First-principles data

With DFT (r2SCAN), we obtain for As-site Sn (Sn(As)) (site 1 of 2) in In7N2P3As2 [Cm] (25% Sn) a calculated E_gap (HOMO-LUMO) of 0.000 eV.